Task: estimate the DFT-PBEsol result for hexagonal Mg2PCl (11-20) in P-6m2 (4.5 Å film).
Answer: mean distance to the closest neighbouring atom 2.516 angstrom, film thickness measured between the outermost atomic centers 2.921 angstrom and closest atom–atom distance 2.459 angstrom

Q: What does DFT (LDA) give for a (110)-oriented film of ZnSe (about 8 Å thick, with Te for the outermost Se)?
A: The electron affinity is 3.59 eV.

Task: estimate the rSCAN result for a freestanding sheet of MoTe2.
Answer: electronic DOS in a window of about ±0.4 eV centered on the Fermi energy 0.250 states/eV per atom

Task: estimate the DFT-PBEsol result for a (100)-oriented film of VO2 (about 11 Å thick, with S for the outermost O).
Answer: mean distance to the closest neighbouring atom 1.899 angstrom, thickness d from the bottommost to the topmost atom 12.09 angstrom and substituent–host nearest-neighbor distance in the film 2.247 angstrom

Q: What does DFT-PBE give for LiB2C4 in Cmmm?
A: The lattice parameter a is 4.575 angstrom, the b-axis lattice constant is 7.867 angstrom and the c-axis lattice parameter is 3.701 angstrom.

Q: What does DFT-PBEsol give for Ti substituting for Nb in NbAs in I41md (1 in 18)?
A: The energy of substitution is -0.33 eV.

Task: estimate the DFT-PBE result for HgZnTe2 in P3m1.
Answer: volume 33.4 Å³ per atom

Q: What does DFT (r2SCAN) give for a freestanding sheet of trigonal VSe2 in P-3m1 (4 layers) (remark: not the ground state)?
A: The electronic DOS in a window of about ±0.2 eV centered on the Fermi energy is 0.430 states/eV per atom, the spin polarisation of the electronic states near the Fermi level is 45.97 % and the maximum site-projected spin moment is 1.193 Bohr magnetons.

Task: estimate the LAK result for a (110)-oriented film of NaCl (about 8 Å thick, with K for the outermost Na).
Answer: ionisation energy 5.99 eV

Task: estimate the DFT (LDA) result for Si substituting for Ga (Si(Ga)) in β-GaN (1 in 16) (remark: doubtful: it includes the strain energy of another functional's geometry).
Answer: energy of substitution 0.03 eV

Q: What does GFN1-xTB (tight binding) give for SnPbSi4Ge6 in P1?
A: The K_0 is 70 GPa.

Task: estimate the DFT-PBE result for a (11-20)-oriented film of NiAl (about 8 Å thick ({110} on the underlying cubic axes)).
Answer: electron work function 4.29 eV